- CuSrLi3N2 in I41md: Boltzmann equation in r²SCAN share of the lattice thermal conductivity that is tunnelling between modes at 300 K by the Boltzmann equation in r2SCAN 9 %, mean lattice thermal conductivity at 300 K by the Boltzmann equation in r2SCAN 7.31 W/(m K), ratio of the lattice thermal conductivity in r2SCAN at 300 K in the best direction to that in the worst 3.7, lattice thermal conductivity in r2SCAN at 300 K in the worst direction 2.63 W/(m K), mean width of the phonons, as a share of their frequency, in r2SCAN at 300 K 2.1 %